First-principles data

When LiPdSb (Cmcm, #63) is calculated with r²SCAN, the V/N is 19.2 Å3/atom.